Simulation summary

Calculations on TaNbCN [Pm, #6] (-1.5% [100] uniaxial strain) with GGA-PBEsol yield a density of states within about 0.2 eV of the Fermi energy of 0.598 states/eV per atom, a strain energy per atom of 1.500 meV/atom and a σ$_{uniaxial}$ (tensile > 0) of -2.218 GPa.
Calculations on Li$_4$NbO$_4$ [I4/m, #87] (under 16 GPa) with GGA-PBEsol yield a density of states within about 0.2 eV of the Fermi energy of 0.027 states/eV per atom.